Calculated properties

According to GGA-PBEsol, the (110) face of tetragonal Fe2CuAl3 (No. 123) (t_film = 6.1 Å) has a mean distance to the nearest neighbour of 2.459 Å, a distance between the film's outermost nuclei of 4.352 Å and a shortest distance between two atoms of 2.400 Å. According to HSE, the (100) face of monoclinic Nb4Ru (No. 12) (t_film = 12.9 Å) has a work function of 3.42 eV. According to vdW-DF3-opt2, the (100) face of tetragonal ordered Mg0.75Zn0.25O (No. 129) (t_film = 4.5 Å) has an electron affinity of 4.03 eV. According to HSE, the (001) surface of Au3InGaSb (P21/m) (8.1 Å film) has a calculated band gap of 0.00 eV.